Relaxed structures from a DFT study of these cases:
- an O vacancy with added S near the interface of amorphous HfO2 on amorphous Al2O3
- an O vacancy near the interface of amorphous HfO2 on amorphous Al2O3

They can include metastable forms and reference structures, such as a clean host or a free molecule. Learned potentials proposed many of the starting structures, and made any amorphous part.

A periodic cell (Al52Hf40O157S), relaxed in r2SCAN:
250
Lattice="11 0 0 0 11 0 0 0 23.3476" pbc="T T T"
Al 7.766 5.756 0
Al 3.272 7.168 0.001
O 0.722 4.526 0.146
Hf 0.032 6.577 0.196
Hf 1.149 9.505 0.333
Hf 4.653 2.314 0.439
O 2.372 0.181 0.548
O 9.653 3.099 0.522
O 3.719 5.458 0.527
O 7.138 7.282 0.658
Hf 8.153 1.86 0.784
Hf 4.51 9.99 0.944
Hf 8.078 8.982 1.01
O 10.072 8.284 1.11
O 1.71 7.6 1.191
O 4.407 7.824 1.309
O 8.608 0.017 1.477
O 7.479 4.982 1.599
O 0.954 1.956 1.685
O 6.334 9.861 1.72
Hf 5.354 5.836 1.829
O 4.401 1.15 2.001
O 5.053 3.771 1.974
O 10.19 5.698 2.029
Hf 0.057 3.799 2.139
O 0.869 9.865 2.37
O 7.057 1.772 2.638
O 3.431 9.931 2.639
Hf 2.33 0.719 2.729
O 1.654 4.43 3.017
Hf 2.877 8.014 3.088
Hf 10.64 8.327 3.117
O 8.463 9.033 3.125
Hf 8.439 5.302 3.333
O 3.903 6.303 3.323
Hf 7.42 10.89 3.324
O 6.595 6.461 3.498
O 9.557 3.52 3.554
Hf 5.299 2.624 3.659
O 1.158 7.197 3.779
O 3.471 1.844 4.099
O 9.435 6.997 4.217
O 1.243 0.865 4.42
O 7.109 3.996 4.369
O 8.961 0.58 4.505
O 4.532 4.244 4.578
Hf 2.635 5.12 4.554
O 6.287 9.752 4.586
Hf 7.48 7.98 4.739
O 3.235 8.526 4.984
O 10.782 9.146 4.993
Hf 8.415 2.537 5.084
O 6.489 1.628 5.256
Hf 10.763 0.103 5.477
O 1.895 3.506 5.53
Hf 5.79 5.56 5.58
O 7.795 6.089 5.734
O 5.743 7.577 5.838
O 4.233 0.306 6.048
Hf 2.643 1.608 6.04
Hf 10.743 7.194 6.038
Hf 4.689 9.334 5.99
O 1.5 6.069 6.081
O 10.312 2.061 6.232
O 10.177 5.139 6.155
O 8.445 8.831 6.199
O 3.925 5.65 6.636
O 1.462 0.015 6.781
O 4.292 2.824 6.869
O 8.227 3.237 6.939
Hf 0.749 4.165 7.037
Hf 5.674 1.344 7.248
Hf 8.48 5.185 7.447
O 1.044 8.198 7.388
O 9.964 10.693 7.437
O 6.343 4.986 7.465
O 5.941 10.213 7.632
Hf 2.732 6.969 7.726
Hf 7.978 9.964 7.681
O 7.771 0.971 7.809
O 1.655 2.437 7.821
O 9.629 7.067 7.75
O 3.824 8.731 7.88
Hf 9.567 1.843 8.153
Hf 4.641 4.225 8.313
O 1.675 5.317 8.434
Hf 0.745 9.979 8.354
O 10.22 3.81 8.456
O 3.974 0.863 8.565
O 5.883 2.697 8.96
O 4.207 6.046 9.203
O 0.095 0.836 9.409
O 8.542 9.301 9.405
Hf 4.459 10.071 9.42
O 8.513 5.54 9.484
Hf 2.342 1.689 9.594
O 3.154 3.593 9.745
O 2.249 10.39 9.666
Hf 9.591 7.381 9.779
O 5.9 8.523 9.993
O 0.095 8.828 9.979
O 2.348 7.358 10.072
O 6.128 0.07 10.346
O 9.217 2.283 10.319
Hf 1.986 5.262 10.43
O 10.947 6.007 10.424
Hf 9.803 4.284 10.488
Hf 4.541 7.269 10.785
Hf 5.694 2.1 10.898
O 3.894 1.337 11.103
O 0.774 3.688 11.056
Hf 7.349 9.597 11.086
O 3.75 9.122 11.183
Hf 1.658 8.925 11.333
Hf 10.375 0.913 11.375
O 8.41 7.757 11.367
O 1.517 1.318 11.538
O 5.331 3.899 11.509
O 8.547 0.16 11.95
O 3.389 5.838 11.941
O 5.908 6.588 12.168
O 10.885 9.831 12.45
S 8.596 4.921 12.537
Al 2.997 0.818 12.569
Al 1.273 2.951 12.705
Al 5.079 5.105 12.747
O 1.08 7.435 12.674
O 6.59 1.895 12.862
Al 7.534 7.216 12.903
O 10.698 2.076 13.021
O 6.917 9.049 12.96
O 2.164 10.29 13.174
O 4.512 0.15 13.336
O 1.614 4.569 13.423
Al 2.476 6.416 13.521
Al 10.606 8.159 13.459
Al 8.202 0.698 13.639
Al 7.445 3.408 13.57
O 2.627 2.113 13.748
O 3.535 8 13.788
O 9.071 7.451 13.916
O 5.983 4.182 14.089
Al 0.411 10.563 14.128
Al 5.573 1.195 14.233
Al 3.655 9.772 14.163
O 4.18 5.645 14.305
O 8.532 2.316 14.351
O 9.585 10.929 14.499
O 6.893 0.12 14.709
O 6.616 7.265 14.697
Al 6.767 9.294 14.735
Al 4.771 7.323 14.915
O 0.318 8.948 14.91
Al 10.256 2.087 14.972
O 0.791 1 15.124
Al 1.392 4.606 15.204
O 1.843 6.335 15.198
Al 4.667 4.184 15.346
O 5.064 9.236 15.309
O 10.811 3.797 15.38
Al 2.442 1.446 15.579
O 4.984 2.3 15.551
O 3.261 10.857 15.582
Al 8.279 7.177 15.735
O 8.134 9.055 15.835
O 2.884 3.847 15.941
O 8.355 5.218 15.895
Al 9.054 10.574 16.291
O 9.982 6.974 16.426
O 9.642 1.405 16.506
Al 10.092 5.123 16.506
O 4.151 7.135 16.601
Al 0.034 8.356 16.561
O 5.499 4.79 16.878
Al 2.401 6.406 16.931
Al 4.271 10.245 16.945
O 0.916 5.223 17.149
Al 7.28 4.845 17.223
Al 5.408 2.256 17.326
O 2.538 1.76 17.371
O 7.085 2.915 17.367
O 7.195 6.999 17.378
O 1.526 7.885 17.387
O 10.348 9.832 17.357
O 7.867 0.105 17.604
Al 8.411 1.791 17.601
O 5.228 0.584 17.721
Al 5.506 7.536 17.707
Al 2.518 3.563 17.755
O 5.369 9.228 17.922
O 2.815 10.146 18.047
O 9.749 4.466 18.111
O 3.117 5.324 18.26
O 4.336 3.175 18.515
Al 4.84 4.984 18.592
Al 6.593 10.38 18.598
Al 2.022 8.794 18.776
Al 2.643 0.649 18.97
O 1.232 3.514 19.002
Al 0.219 4.948 19.019
O 7.532 5.127 18.993
Al 10.595 10.49 19.031
O 9.02 2.161 19.167
O 5.304 6.624 19.178
Al 7.837 7.038 19.196
O 0.814 0.726 19.303
O 7.413 8.948 19.401
O 9.517 7.124 19.547
Al 8.781 3.944 19.593
O 0.526 9.115 19.639
O 0.973 6.308 19.908
O 2.947 7.976 19.978
O 6.634 0.485 20.13
O 2.729 1.93 20.226
Al 0.972 2.266 20.2
O 9.42 10.871 20.292
Al 3.892 3.217 20.409
O 5.286 4.495 20.352
Al 10.877 7.647 20.409
O 3.768 10.622 20.423
Al 8.185 1.357 20.531
O 10.263 4.248 20.583
Al 2.584 6.31 20.702
O 7.804 3.148 20.924
Al 5.672 6.161 21.025
O 7.192 7.051 20.988
O 2.878 4.529 21.119
Al 7.18 8.803 21.132
Al 3.932 8.92 21.142
Al 5.194 0.345 21.233
O 5.003 2.302 21.453
O 5.603 9.402 21.624
Al 6.327 3.556 21.678
O 4.252 6.998 21.706
O 0.459 2.394 21.905
Al 9.545 10.661 22.027
O 0.062 8.124 22.142
O 8.481 1.045 22.293
Al 10.351 3.877 22.346
O 1.893 6.366 22.402
O 8.372 9.354 22.358
O 6.338 5.167 22.475
O 9.417 5.566 22.733
O 3.063 8.991 22.789
Al 2.467 4.584 22.894
O 0.054 10.96 22.856
O 5.072 0.435 23.011
O 2.782 2.817 23.237
Al 1.313 1.561 23.29
O 6.587 2.747 23.317

A periodic cell (Al52Hf40O157S, charge +1, net moment 1 μB), relaxed in r2SCAN:
250
Lattice="11 0 0 0 11 0 0 0 23.3476" pbc="T T T"
O 0.725 4.523 0.14
Hf 0.045 6.576 0.169
Hf 1.157 9.498 0.339
Hf 4.656 2.327 0.438
O 9.657 3.103 0.526
O 3.728 5.456 0.519
O 2.38 0.177 0.56
O 7.153 7.28 0.662
Hf 8.159 1.861 0.787
Hf 4.534 9.988 0.927
Hf 8.109 8.973 1.016
O 10.112 8.294 1.103
O 1.726 7.586 1.172
O 4.417 7.826 1.295
O 8.623 0.014 1.481
O 7.5 4.981 1.594
O 0.955 1.946 1.686
O 6.354 9.854 1.72
Hf 5.368 5.835 1.81
O 4.413 1.178 2.006
O 5.073 3.781 1.971
O 10.225 5.733 2.042
Hf 0.072 3.794 2.124
O 0.936 9.8 2.395
O 3.493 9.947 2.642
Hf 2.35 0.711 2.726
O 7.085 1.774 2.663
O 1.684 4.397 2.99
Hf 2.923 8.029 3.056
Hf 10.711 8.206 3.102
O 8.486 9.006 3.124
Hf 8.451 5.292 3.325
O 3.95 6.315 3.321
Hf 7.448 10.879 3.307
O 6.625 6.465 3.506
O 9.571 3.521 3.553
Hf 5.299 2.635 3.659
O 1.26 7.1 3.731
O 3.483 1.828 4.111
O 9.463 6.968 4.237
O 1.244 0.865 4.413
O 7.119 4.004 4.374
O 8.967 0.564 4.519
Hf 2.604 5.177 4.515
O 4.521 4.254 4.566
O 6.346 9.764 4.629
Hf 7.506 7.978 4.737
O 3.251 8.526 4.971
O 10.843 9.095 4.959
Hf 8.42 2.529 5.078
O 6.486 1.651 5.279
Hf 10.78 0.057 5.448
O 1.903 3.535 5.519
Hf 5.786 5.574 5.541
O 7.8 6.091 5.758
O 5.763 7.59 5.837
Hf 2.636 1.622 6.028
Hf 4.697 9.337 5.979
O 4.222 0.306 6.086
O 1.45 6.094 6.081
Hf 10.639 7.216 6.109
O 10.317 2.042 6.224
O 10.146 5.145 6.211
O 8.554 8.751 6.211
O 3.912 5.676 6.607
O 1.458 0.017 6.781
O 4.284 2.821 6.858
O 8.237 3.223 6.952
Hf 0.757 4.179 7.014
Hf 5.681 1.348 7.243
O 6.325 5.001 7.449
O 0.992 8.195 7.42
O 9.965 10.678 7.418
Hf 8.435 5.167 7.472
O 5.948 10.198 7.637
Hf 2.708 6.973 7.679
Hf 7.988 9.928 7.655
O 7.777 0.939 7.806
O 1.671 2.452 7.835
O 9.572 7.03 7.84
O 3.803 8.732 7.859
Hf 9.573 1.806 8.121
Hf 4.627 4.238 8.273
O 1.683 5.321 8.429
Hf 0.747 9.993 8.359
O 10.256 3.776 8.463
O 4.001 0.892 8.626
O 5.895 2.723 8.931
O 4.168 6.057 9.202
O 0.075 0.827 9.41
O 8.531 9.309 9.403
Hf 4.446 10.059 9.387
Hf 2.342 1.708 9.615
O 8.523 5.472 9.56
O 3.225 3.605 9.749
O 2.256 10.405 9.656
Hf 9.606 7.382 9.836
O 5.891 8.528 9.989
O 0.09 8.832 10.002
O 2.349 7.366 10.131
O 9.219 2.283 10.337
O 6.098 0.09 10.364
Hf 9.903 4.233 10.41
Hf 2.049 5.271 10.411
O 10.972 5.991 10.464
Hf 4.527 7.29 10.788
Hf 5.667 2.114 10.855
O 0.864 3.648 11.015
Hf 7.333 9.624 11.07
O 3.863 1.446 11.167
O 3.75 9.149 11.18
Hf 10.368 0.904 11.38
O 8.379 7.763 11.377
Hf 1.654 8.937 11.356
O 1.496 1.254 11.546
O 5.543 3.959 11.518
O 8.53 0.167 11.943
O 3.43 5.799 11.945
O 5.904 6.628 12.189
S 8.445 4.954 12.45
O 10.864 9.815 12.466
Al 2.979 0.804 12.586
Al 1.292 2.952 12.709
O 1.081 7.435 12.688
Al 5.083 5.13 12.754
O 6.531 1.859 12.857
Al 7.484 7.306 12.93
O 10.691 2.131 12.994
O 6.924 9.1 12.973
O 2.14 10.279 13.2
O 4.49 0.119 13.333
O 1.598 4.579 13.422
Al 7.339 3.352 13.54
Al 2.474 6.408 13.528
Al 10.607 8.149 13.471
Al 8.174 0.695 13.63
O 2.621 2.114 13.751
O 3.533 7.997 13.777
O 9.074 7.375 13.89
O 5.954 4.191 14.106
Al 0.395 10.559 14.138
Al 5.526 1.17 14.245
Al 3.633 9.763 14.179
O 8.519 2.344 14.28
O 4.169 5.655 14.314
O 9.571 10.953 14.483
O 6.878 0.14 14.734
O 6.609 7.288 14.693
Al 6.749 9.32 14.755
Al 10.236 2.103 14.943
Al 4.757 7.331 14.925
O 0.284 8.948 14.924
O 0.772 1.015 15.112
Al 1.371 4.617 15.214
O 1.837 6.342 15.199
O 10.777 3.821 15.35
O 5.049 9.238 15.317
Al 4.637 4.187 15.358
O 4.96 2.299 15.55
Al 2.424 1.45 15.592
O 3.252 10.864 15.589
Al 8.255 7.173 15.76
O 8.152 9.056 15.802
O 2.862 3.843 15.94
O 8.336 5.221 15.883
Al 9.049 10.589 16.284
O 9.962 6.977 16.429
O 9.6 1.43 16.471
Al 10.077 5.128 16.508
O 4.138 7.144 16.607
Al 0.011 8.36 16.579
O 5.484 4.795 16.877
Al 2.388 6.41 16.936
Al 4.258 10.252 16.96
O 0.901 5.221 17.135
Al 7.265 4.824 17.215
Al 5.39 2.255 17.327
O 2.533 1.759 17.378
O 7.067 2.912 17.352
O 7.183 7.015 17.373
O 1.51 7.887 17.387
O 10.338 9.851 17.355
O 7.859 0.099 17.598
Al 8.391 1.789 17.598
O 5.218 0.587 17.728
Al 5.493 7.543 17.716
Al 2.515 3.559 17.764
O 5.365 9.234 17.925
O 9.736 4.46 18.103
O 2.804 10.146 18.052
O 3.108 5.326 18.258
O 4.328 3.18 18.516
Al 4.834 4.987 18.596
Al 6.591 10.379 18.607
Al 2.013 8.793 18.777
Al 2.644 0.643 18.988
O 1.222 3.514 18.999
Al 0.205 4.944 19.019
O 7.521 5.124 18.979
Al 10.592 10.497 19.035
O 9.004 2.16 19.16
O 5.302 6.626 19.182
Al 7.827 7.037 19.196
O 0.814 0.727 19.31
O 7.407 8.945 19.408
O 9.512 7.111 19.529
Al 8.773 3.944 19.59
O 0.514 9.113 19.63
O 0.968 6.307 19.896
O 2.945 7.977 19.974
O 6.636 0.486 20.132
O 2.728 1.934 20.231
Al 0.972 2.269 20.203
O 9.418 10.876 20.296
Al 3.896 3.217 20.412
O 5.29 4.496 20.354
Al 10.867 7.643 20.396
O 3.772 10.625 20.421
Al 8.186 1.357 20.536
O 10.258 4.245 20.576
Al 2.58 6.307 20.689
O 7.809 3.152 20.929
Al 5.671 6.16 21.03
O 7.194 7.046 20.993
O 2.879 4.529 21.111
Al 7.181 8.801 21.143
Al 3.933 8.92 21.139
Al 5.197 0.35 21.236
O 5.009 2.305 21.454
O 5.602 9.405 21.636
Al 6.331 3.558 21.681
O 4.254 7.003 21.702
O 0.456 2.392 21.906
Al 9.552 10.662 22.03
O 0.059 8.116 22.125
O 8.487 1.046 22.299
Al 10.35 3.871 22.341
O 1.897 6.36 22.388
O 8.381 9.352 22.362
O 6.334 5.168 22.485
O 9.423 5.56 22.73
O 3.064 8.993 22.784
Al 2.471 4.581 22.887
O 0.063 10.957 22.862
O 5.082 0.447 23.014
O 2.781 2.814 23.233
Al 1.315 1.553 23.289
O 6.595 2.749 23.32
Al 7.774 5.757 23.339
Al 3.275 7.165 23.336

A periodic cell (Al52Hf40O157S, charge +5, net moment 1 μB), relaxed in r2SCAN:
250
Lattice="11 0 0 0 11 0 0 0 23.3476" pbc="T T T"
Al 3.316 7.151 0.026
O 0.753 4.526 0.152
Hf 0.062 6.57 0.205
Hf 4.694 2.361 0.431
Hf 1.178 9.507 0.377
O 2.434 0.168 0.533
O 9.681 3.121 0.552
O 3.76 5.451 0.552
O 7.091 7.285 0.65
Hf 8.184 1.862 0.801
Hf 4.559 9.981 0.887
Hf 8.113 8.954 1.12
O 10.083 8.229 1.183
O 1.691 7.604 1.286
O 4.449 7.79 1.323
O 7.582 5.024 1.523
O 8.571 10.979 1.481
O 0.992 1.912 1.659
Hf 5.488 5.839 1.718
O 6.305 9.815 1.834
O 4.42 1.229 2.011
O 5.146 3.8 1.951
Hf 0.15 3.742 2.09
O 10.339 5.739 2.087
O 0.927 9.821 2.427
O 3.51 9.917 2.591
Hf 2.377 0.668 2.694
O 7.149 1.798 2.654
O 1.784 4.311 2.969
Hf 3.096 7.973 3.057
Hf 10.918 8.038 3.079
O 8.438 9.026 3.192
Hf 8.526 5.282 3.253
Hf 7.356 10.87 3.348
O 4.167 6.278 3.443
O 9.611 3.499 3.489
O 6.736 6.496 3.45
Hf 5.309 2.593 3.589
O 1.486 6.953 3.76
O 3.585 1.617 4.178
O 9.54 6.945 4.214
O 1.237 0.905 4.35
O 7.117 3.982 4.281
O 8.996 0.495 4.42
Hf 2.611 5.184 4.48
O 4.474 4.125 4.595
Hf 7.583 7.962 4.731
Hf 8.475 2.456 4.888
O 3.317 8.545 4.947
O 10.93 8.954 4.939
O 6.477 9.753 4.887
O 6.517 1.505 5.064
Hf 5.788 5.544 5.26
Hf 10.8 10.951 5.288
O 1.979 3.499 5.515
O 7.847 6.008 5.652
O 5.859 7.501 5.83
Hf 2.611 1.516 5.958
O 10.33 1.982 6.052
Hf 4.728 9.127 6.103
O 10.134 5.096 6.181
O 1.361 6.061 6.18
Hf 10.493 7.174 6.169
O 4.157 0.112 6.333
O 8.718 8.494 6.323
O 3.896 5.79 6.488
O 1.448 10.88 6.604
O 4.371 2.605 6.832
O 8.233 3.092 6.827
Hf 5.74 1.137 6.997
Hf 0.831 4.133 6.971
O 6.24 4.807 7.184
Hf 8.364 5.026 7.269
O 10.003 10.629 7.342
O 0.837 8.154 7.516
O 7.77 0.804 7.589
Hf 8.029 9.821 7.608
Hf 2.532 6.965 7.733
O 6.005 9.997 7.715
O 1.635 2.306 7.777
Hf 4.402 4.326 7.847
Hf 9.549 1.723 7.926
O 3.786 8.571 7.931
O 9.483 6.744 8.113
O 10.305 3.755 8.336
O 2.259 4.929 8.296
Hf 0.827 10.065 8.281
O 5.06 1.105 8.95
O 2.499 10.841 9.163
O 0.049 0.758 9.417
Hf 4.522 10.177 9.38
O 3.61 3.168 9.508
O 8.114 5.042 9.529
O 4.622 5.694 9.478
O 8.551 9.417 9.453
O 6.352 3.366 9.605
Hf 2.026 1.762 9.696
O 2.483 6.88 9.839
O 9.032 2.24 9.885
Hf 9.654 7.637 9.899
O 5.829 8.605 10.021
O 0.308 8.785 10.037
Hf 9.959 4.044 10.246
S 6.914 4.526 10.4
Hf 2.895 4.878 10.443
O 1.135 3.746 10.543
Hf 4.45 7.369 10.695
Hf 5.188 2.026 10.886
O 10.333 5.987 10.937
O 3.376 9.103 10.993
O 5.676 10.927 10.966
Hf 7.258 9.708 11.146
O 3.391 1.32 11.242
Hf 10.087 0.978 11.314
O 8.318 7.775 11.386
O 4.531 3.958 11.707
Hf 1.442 9.029 11.72
O 8.205 0.399 11.759
O 1.07 1.498 11.757
O 10.101 3.034 11.98
O 3.325 6.112 12.148
O 5.859 6.673 12.123
O 10.841 10.18 12.17
Al 0.856 3.269 12.297
O 6.326 2.095 12.641
Al 10.581 6.155 12.7
Al 2.589 1.235 12.842
Al 5.018 5.247 12.818
O 0.889 7.444 12.848
Al 7.393 7.272 12.913
O 7.045 9.091 13.029
O 0.718 4.878 13.096
Al 7.961 1.423 13.297
O 8.856 6.007 13.311
O 2.009 10.448 13.292
O 2.191 2.957 13.428
O 9.783 0.958 13.586
Al 2.438 6.69 13.632
O 4.1 0.714 13.704
O 6.405 4.578 13.878
Al 0.179 10.783 13.941
O 3.35 8.187 13.997
Al 5.519 1.604 14.174
O 8.524 2.908 14.217
Al 8.124 4.597 14.22
Al 3.537 10.038 14.332
O 6.93 0.529 14.511
O 4.382 5.755 14.45
Al 6.799 9.763 14.647
O 6.724 7.247 14.715
Al 1.49 4.122 14.765
O 0.797 1.239 14.94
Al 10.12 2.211 14.933
Al 4.825 7.559 14.973
O 1.936 5.864 15.122
O 5.13 9.434 15.086
O 10.667 9.694 15.21
O 10.758 3.885 15.326
Al 5.36 4.542 15.34
O 5.185 2.75 15.525
O 8.091 9.225 15.711
O 8.32 5.23 15.878
O 3.058 10.835 15.852
O 2.347 3.215 16.046
Al 8.087 7.391 15.966
Al 2.129 1.367 16.109
O 9.888 7.117 16.117
O 9.51 1.264 16.287
Al 9.201 10.454 16.432
Al 10.184 5.248 16.471
Al 10.972 8.497 16.502
O 4.234 7.276 16.621
Al 2.257 6.319 16.863
O 5.803 4.926 17.003
O 1.556 7.981 17.155
Al 4.182 10.407 17.202
Al 5.486 2.37 17.313
O 0.668 5.575 17.366
O 7.204 2.9 17.457
Al 7.592 4.734 17.465
O 7.274 7.161 17.528
O 5.317 0.692 17.598
Al 8.478 1.706 17.628
O 10.284 9.725 17.645
O 7.959 0.032 17.684
O 2.506 1.559 17.799
Al 2.521 3.406 17.838
Al 5.514 7.604 17.809
O 3.144 5.202 17.949
O 5.403 9.319 17.943
O 9.522 4.448 17.97
O 2.822 10.113 18.302
O 4.359 3.187 18.491
Al 4.84 5 18.559
Al 2.009 8.671 18.736
Al 6.684 10.349 18.674
O 1.118 3.565 18.936
Al 0.138 5.072 19.044
O 9.134 2.093 19.183
O 7.582 5.184 19.192
O 5.265 6.623 19.221
Al 7.91 7.053 19.343
Al 10.625 10.414 19.253
Al 2.594 0.547 19.357
O 9.628 7.006 19.54
O 7.418 8.905 19.529
O 0.771 0.691 19.564
Al 8.793 3.88 19.651
O 0.606 9.04 19.72
O 1.044 6.312 19.987
O 3.008 7.952 19.965
O 6.65 0.463 20.152
Al 0.901 2.361 20.216
O 5.311 4.475 20.331
O 2.665 2.034 20.359
O 9.379 10.774 20.405
Al 3.913 3.237 20.454
Al 10.924 7.614 20.488
Al 8.236 1.292 20.561
O 10.271 4.253 20.561
O 3.752 10.68 20.588
Al 2.628 6.352 20.795
O 7.815 3.072 20.904
Al 5.68 6.137 21.03
O 2.922 4.58 21.13
O 7.229 7.033 21.117
Al 3.929 8.917 21.177
Al 5.249 0.368 21.304
Al 7.173 8.797 21.271
O 5.027 2.294 21.469
Al 6.361 3.534 21.675
O 4.279 7.003 21.74
O 5.585 9.412 21.71
O 0.428 2.428 21.936
Al 9.543 10.639 22.149
O 0.069 8.137 22.2
O 8.501 1.041 22.329
Al 10.364 3.882 22.366
O 6.32 5.143 22.489
O 1.924 6.385 22.47
O 8.378 9.328 22.466
O 9.461 5.575 22.715
O 3.07 8.954 22.827
Al 2.5 4.579 22.914
O 0.086 10.966 22.905
O 5.205 0.474 23.078
O 2.809 2.82 23.23
Al 7.786 5.828 23.235
Al 1.344 1.546 23.254
O 6.64 2.763 23.317
